With r2SCAN+rVV10, we obtain for a surface O atom (bonded to Si, and to Sb of the adsorbate; 0.1 Å below the adsorbate-free surface's top heavy atom) beside reacted Sb(NMe2)3 (turned into C6H19N3Sb (with H from the slab, on O)) on α-cristobalite SiO2(101) with 4.9 single silanols per nm² (coverage 0.61 per nm²) (remark: other products may be lower) a d_O-Si of 1.58 Å and a length of the O-Sb bond to the adsorbed species of 2.16 Å.